We ran MS-B86bl on Cr substituting for W in WTi2SiC4 [P3m1] (1 in 4) (remark: doubtful: the average over energy may be far from the value at the Fermi level itself, and can even change the other way) and found that its mean density of states in a window of roughly ±0.4 eV centred on E_F is 0.248 states/eV per atom and its degree of spin polarisation around E_F is -6.52 %.
When YRu4Sn6 [I-42m] is calculated with r2SCAN+SOC, the mean density of states in a window of roughly ±0.4 eV centred on E_F is 0.551 states/eV per atom.
When Bi incorporated on the Y sublattice (Bi_{Y}) in pyrochlore Y2V2O7 (1 in 8) is calculated with DFT (PBEsol), the mean density of states in a window of roughly ±0.4 eV centred on E_F is 0.443 states/eV per atom, the degree of spin polarisation around E_F is 97.40 %, the total magnetization of the cell is 8 μB and the largest atomic spin magnetic moment is 0.907 μB.
When a neutral Eu vacancy defect (v_{Eu}) in EuHg [Pm-3m] (32-atom cell) is calculated with DFT (PBEsol) (remark: doubtful), the mean density of states in a window of roughly ±0.4 eV centred on E_F is 3.074 states/eV per atom.
We ran DFT (PBEsol) on Os incorporated on the Ru sublattice (Os_{Ru}) (site 2 of 3) in Sr6Ru3O14 [P3] (1 in 6) (remark: not the ground state; doubtful: two programs disagree under PBEsol) and found that its mean density of states in a window of roughly ±0.4 eV centred on E_F is 0.336 states/eV per atom, its degree of spin polarisation around E_F is -24.03 %, its total magnetization of the cell is 12 μB and its largest atomic spin magnetic moment is 1.583 μB.
We ran DFT (PBEsol) on a neutral Pt vacancy defect (v_{Pt}) in MgPtPdAg [Pmmm] (32-atom cell) and found that its mean density of states in a window of roughly ±0.4 eV centred on E_F is 0.415 states/eV per atom.
We ran optB88-vdW on a neutral Mg vacancy defect (v_{Mg}) in MgPt6Sn [P4/mmm] (32-atom cell) and found that its mean density of states in a window of roughly ±0.4 eV centred on E_F is 0.681 states/eV per atom.
When Bi substituting for Si (next to 1 Co, 7 Sc and 1 Si) in Sc2CoSi2 [C2/m] (12.5% Bi) is calculated with hybrid DFT (HSE06), the mean density of states in a window of roughly ±0.4 eV centred on E_F is 0.431 states/eV per atom.
We ran optB88-vdW on a neutral Ge vacancy defect (v_{Ge}) in Sc2GeN [R-3m] (28-atom cell) and found that its mean density of states in a window of roughly ±0.4 eV centred on E_F is 0.403 states/eV per atom.
When BaCaPt3Cu [R3m] is calculated with optB88-vdW, the mean density of states in a window of roughly ±0.4 eV centred on E_F is 0.477 states/eV per atom.
When Ga incorporated on the Si sublattice (Ga_{Si}) (site 3 of 3) in Sr2MnPt3Si4 [P-4m2] (6.25% Ga) is calculated with DFT (PBEsol), the mean density of states in a window of roughly ±0.4 eV centred on E_F is 0.556 states/eV per atom, the degree of spin polarisation around E_F is -5.44 %, the total magnetization of the cell is 10.19 μB and the largest atomic spin magnetic moment is 2.801 μB.
We ran DFT (PBEsol) on B substituting for C (next to 3 Nb and 3 V) in TaNb4VC3 [P3m1] (1 in 12) and found that its mean density of states in a window of roughly ±0.4 eV centred on E_F is 0.540 states/eV per atom.
When La2MnRh4Ge3 [P-4m2] is calculated with DFT (PBEsol) (remark: not the ground state), the mean density of states in a window of roughly ±0.4 eV centred on E_F is 0.644 states/eV per atom, the degree of spin polarisation around E_F is -7.77 % and the largest atomic spin magnetic moment is 3.431 μB.
We ran DFT (r2SCAN) on Ag incorporated on the Fe sublattice (Ag_{Fe}) in FeB [Cmcm] (1 in 12) and found that its mean density of states in a window of roughly ±0.4 eV centred on E_F is 0.462 states/eV per atom, its degree of spin polarisation around E_F is -45.91 %, its total magnetization of the cell is 20.9 μB and its largest atomic spin magnetic moment is 2.270 μB.
We ran SOGGA on Si substituting for Sb in Cu3SbS4 [Pmn21] (1 in 4) and found that its mean density of states in a window of roughly ±0.4 eV centred on E_F is 0.321 states/eV per atom.
We ran DFT (r2SCAN) on a neutral Pd vacancy defect (v_{Pd}) (site 4 of 4) in MgHf2Pd9 [P4/mmm] (24-atom cell) and found that its mean density of states in a window of roughly ±0.4 eV centred on E_F is 0.406 states/eV per atom.
When PbRu2ZrO6 [R3] is calculated with DFT (PBEsol), the mean density of states in a window of roughly ±0.4 eV centred on E_F is 0.587 states/eV per atom, the degree of spin polarisation around E_F is -33.48 % and the largest atomic spin magnetic moment is 0.636 μB.
When TaCuGa2 [P4/mmm] is calculated with vdW-DF3-opt2, the mean density of states in a window of roughly ±0.4 eV centred on E_F is 0.242 states/eV per atom.
When a neutral Mo vacancy defect (v_{Mo}) in TiMoNi2Al4 [Pmm2] (32-atom cell) is calculated with HISS, the mean density of states in a window of roughly ±0.4 eV centred on E_F is 0.300 states/eV per atom, the degree of spin polarisation around E_F is 12.47 %, the total magnetization of the cell is 4.939 μB and the largest atomic spin magnetic moment is 0.513 μB.
We ran DFT (PBEsol) on a neutral Zr-on-Pd antisite defect (Zr_{Pd}) in ZrPd2 [I4/mmm] (27-atom cell) and found that its mean density of states in a window of roughly ±0.4 eV centred on E_F is 0.567 states/eV per atom.
We ran optB86b-vdW on Ni incorporated on the In sublattice (Ni_{In}) in rock-salt InP (1 in 16) and found that its mean density of states in a window of roughly ±0.4 eV centred on E_F is 0.466 states/eV per atom.
When neutral O at an interstitial site (O_{i}) in MnFe3B4 [Pmm2] (32-atom cell) is calculated with DFT (PBEsol), the mean density of states in a window of roughly ±0.4 eV centred on E_F is 0.720 states/eV per atom, the degree of spin polarisation around E_F is -27.71 %, the total magnetization of the cell is 17.07 μB and the largest atomic spin magnetic moment is 1.662 μB.
We ran BEEF-vdW on a neutral Ni-on-Sn antisite defect (Ni_{Sn}) (next to 7 Ni) in Ni7Sn8 [P2/m] (30-atom cell) and found that its mean density of states in a window of roughly ±0.4 eV centred on E_F is 0.554 states/eV per atom.
When BaSrAu2As2 [I-4m2] is calculated with optPBE-vdW, the mean density of states in a window of roughly ±0.4 eV centred on E_F is 0.250 states/eV per atom.
When a neutral Ti vacancy defect (v_{Ti}) (site 3 of 3) in NbTi3O8 [Pmm2] (24-atom cell) is calculated with r2SCAN+SOC, the mean density of states in a window of roughly ±0.4 eV centred on E_F is 0.414 states/eV per atom.
We ran optB88-vdW on a neutral Sr vacancy defect (v_{Sr}) in SrZn2GeSi [I4mm] (25-atom cell) and found that its mean density of states in a window of roughly ±0.4 eV centred on E_F is 0.220 states/eV per atom.
We ran HSEsol on Au3Ag5In4 [P3m1] and found that its mean density of states in a window of roughly ±0.4 eV centred on E_F is 0.253 states/eV per atom.
When PtNi2Ag3O6 [C2/m] is calculated with mBEEF, the mean density of states in a window of roughly ±0.4 eV centred on E_F is 0.324 states/eV per atom, the degree of spin polarisation around E_F is 92.43 % and the largest atomic spin magnetic moment is 1.379 μB.
When Hf incorporated on the Cu sublattice (Hf_{Cu}) in Cu2Al3 [P-3m1] (1 in 12) is calculated with v2-sregTM, the mean density of states in a window of roughly ±0.4 eV centred on E_F is 0.294 states/eV per atom.
We ran hybrid DFT (HSE06) on a substitutional Nb atom (Nb_{Al}) in hexagonal close-packed Al (3.12% Nb) (remark: doubtful: the k-mesh, or the interpolation on it, may be too coarse) and found that its mean density of states in a window of roughly ±0.4 eV centred on E_F is 0.295 states/eV per atom.
When MnFe2Ni2 [P4/mmm] is calculated with DFT-LDA (remark: doubtful), the mean density of states in a window of roughly ±0.4 eV centred on E_F is 1.264 states/eV per atom, the degree of spin polarisation around E_F is -17.36 % and the largest atomic spin magnetic moment is 2.930 μB.
When a neutral Sc-on-Al antisite defect (Sc_{Al}) in Mg4Sc5Al [P4/mmm] (40-atom cell) is calculated with DFT (r2SCAN), the mean density of states in a window of roughly ±0.4 eV centred on E_F is 0.987 states/eV per atom.